When the reaction [C2H5O]* + Ru(EtCp)2 → EtCp* + [C2H5O]Ru(EtCp) (Ru(EtCp)2 = bis(ethylcyclopentadienyl)ruthenium) at a full inhibitor layer of ethanol (bound by EtOH → C2H5O* + ½ H2; 5.4 per nm²), less one molecule per cell, on clean Co(0001) surface (surface cell area 1.47 nm², p = 10 Pa) is calculated with transition-state theory on optB88-vdW//r²SCAN+rVV10 (remark: not checked against measurements; a lower path may exist; from a constrained structure, not a true saddle; the reference layer relaxed to a lower form; with estimated vibrations), the log10 of the first-order rate constant for reaction of the adsorbed species, in s⁻¹, at 250 °C is -23.1.
We ran r²SCAN on the F_i–O_i pair in diamond cubic elemental silicon (charge-state-specific ground-state geometry) and found that its charge-state transition level (+1/−1) referenced to the VBM is 0.48 eV, its pressure coefficient of the (+1/-1) charge transition level with respect to the valence band edge is -22 meV/GPa and its shift per unit pressure of the (+1/-1) trap depth measured from the conduction band edge, EC − ET is 4 meV/GPa.
We ran RPBE on r²SCAN geometries on substitutional La on the Ta site in amorphous Ta50Si20N30 (unweighted average over sites) (remark: not checked against measurements; a learned potential made the glass; only 2 sites gave a value; sites were chosen for an easy hop of the host's atom) and found that its vacancy binding energy, Eb, with a neighbouring Ta vacancy (positive if attractive) is 1.28 eV.
We ran r²SCAN on Ni2SbTe2 (P63/mmc) (r2SCAN structure) (remark: without dispersion, so weakly bound layers or chains may lie too far apart) and found that its ballistic-limit conductance per cross-sectional area, current crossing the (0001) plane is 0.198 ×10¹⁵ S/m², its ballistic-limit conductance per cross-sectional area, current crossing the (10-10) plane is 0.424 ×10¹⁵ S/m², its ballistic-limit conductance per cross-sectional area, current crossing the (11-20) plane is 0.421 ×10¹⁵ S/m² and its ballistic-limit conductance per cross-sectional area, current crossing the (10-11) plane is 0.418 ×10¹⁵ S/m².
When the Ru-Cl pair (Ru on Cu's site and Cl on Cu's site) in copper (Fm-3m) (supercell with 108 lattice sites) is calculated with RPBE on rescaled r²SCAN geometries (remark: not checked against measurements; the interaction reaches far, so further shells and periodic images may matter; only an order of magnitude, with no vibrational entropy), the common logarithm of the equilibrium pair formation constant at 100 °C (pairs over the product of unbound solutes, each normalised per host atom, at infinite dilution) is 2.3 and the common logarithm of the equilibrium pair formation constant at 400 °C (pairs over the product of unbound solutes, each normalised per host atom, at infinite dilution) is 1.9.
We ran ωB97X-D3(BJ) on gaseous Ge(OMe)3⁺ (singlet, cation of: trimethoxogermanium) and found that its ZPE is 3.472 eV.
When a surface Ru atom (bonded to H and 9 Ru; level with the adsorbate-free surface's top heavy atom; one of 2 alike) beside reacted B2H6 (split into B2H5 (on Ru) and H (on Ru)) on clean Ru(0001) surface (adsorbed at an areal density of 0.99/nm²) is calculated with r²SCAN+rVV10 (remark: other products may be lower), the Ru–H bond length is 1.90 Å, the min. Ru-Ru bond distance is 2.57 Å and the upper end of the Ru–Ru bond-length range is 2.80 Å.
When an O atom (bonded to 1 Si at 1.67 Å, 1 Hf at 2.14 Å and 1 Zr at 2.19 Å; 2.1 Å from the defect's centre; 0.5 Å into the orthorhombic Hf0.5Zr0.5O2 from the interface) at an O vacancy (charge +2; 0.3 Å into the orthorhombic Hf0.5Zr0.5O2 from the interface) in a stack of orthorhombic Hf0.5Zr0.5O2(100) film on an amorphous SiO2 substrate is calculated with HSE06 (remark: one small model of the interface; the alloy is an ordered stand-in; includes a wider rearrangement of the stack; atoms move off their sites; the defect has rebonded away from its first site), the IAO-derived net atomic charge q(O) in the ground state is -0.87 e.
When a gain peak (mostly the O-H stretch of weakly hydrogen-bonded OH bonded to two Al; the higher in wavenumber of 2 such) in the infrared difference spectrum (after less before, reacting groups only, field normal to the surface, 20 cm-1 line width) of the step O-H* + SiMe3(NMe2) → O-SiMe3* + HNMe2 on surface-hydroxylated α-Al2O3(0001) with bridge-bonded OH at an areal density of 15.3 nm⁻² (lateral cell size 1.4 nm²) is calculated with r²SCAN+rVV10 (remark: such values missed their lab check in r2SCAN+rVV10; the product may have lower forms), the harmonic frequency is 3880 1/cm.
When H trapped at a vacancy of Ir in iridium(IV) oxide (P42/mnm) (H adjacent to 1 O, relative to the defect-free crystal and gas-phase H2, pure Ir as reservoir for the removed Ir) is calculated with PBEsol on rescaled r²SCAN geometries (remark: not checked against measurements), the heat of solution without zero-point correction is 1.30 eV and the zero-point-corrected dissolution energy (zero-point term from r²SCAN) is 1.46 eV.
We ran ωB97X-D3(BJ) on the pre-reaction complex of the gas-phase insertion MoCl4 + SiH2 → Mo(SiH2Cl)Cl3 (S = 1) and found that its entropy minus the summed entropies of the isolated reactants, all at 1 bar and 298 K is -141.2 J/(mol K), its Mo–H bond length (additional bond between the reactants) is 1.92 Å, its MBO(Mo–H) for the additional bond between reactants 1 and 2 is 0.35, its total Hirshfeld charge of the reactant 1 fragment is 0.05 e and its Nα − Nβ on the first reactant fragment is 1.96.
When OH on the Al-terminated CuAl2(001) slab (θ phase, initial O adatom density 13.7 per nm²) (simulation cell of 1.46 nm² in the surface plane) is calculated with rev-vdW-DF2 (remark: this method missed its lab check on clean surfaces; the surface itself rearranges; the layer rearranges into a lower form than its reference; the layer has a lower arrangement that the search missed; may include a further rebuilding of the surface), the E_f (vs. H2O(g), H2(g)) is -2.23 eV and the change in adsorption energy relative to the clean surface (positive = weaker binding) is -0.74 eV.
When gaseous InMe2(OCH2CF3) (name: dimethyl(2,2,2-trifluoroethoxo)indium) is calculated with binary-encounter-Bethe (BEB) theory on Hartree-Fock orbitals with an ωB97M-V threshold (remark: not checked against measurements), the Maxwellian electron-impact ionization rate coefficient at Te = 2 eV is 2.5e-16 m³/s, the Maxwellian electron-impact ionization rate coefficient at Te = 3 eV is 2.2e-15 m³/s, the Maxwellian electron-impact ionization rate coefficient at Te = 5 eV is 1.6e-14 m³/s and the Maxwellian electron-impact ionization rate coefficient at Te = 10 eV is 9.4e-14 m³/s.
When the reaction C2H6* → 2 CH3* on Ir(211) is calculated with optB88-vdW//rev-vdW-DF2 (remark: not checked against measurements), the surface reaction energy ΔE, each adsorbate in its own cell is -0.70 eV.
We ran r²SCAN-D4/SMD//B3LYP-D4 on the formation of H2O and SiH2(OH)(OSiH2F) from H2O2 and SiH2(OH)(SiH2F) in aqueous solution (pure water as a continuum only, non-dissociated solutes at 1 mol/L) (remark: checked against only a few measurements) and found that its G(products) − G(reactants) at 25 °C is -560.9 kJ mol⁻¹.
We ran rev-vdW-DF2 on CH3I adsorbed on C54-TiSi2(111) with Si termination and found that its minimum bond length from adsorbed-species iodine to surface titanium is 3.00 Å, its d(C–H) in the adsorbate is 1.09 Å and its d(C–I) in the adsorbate is 2.19 Å.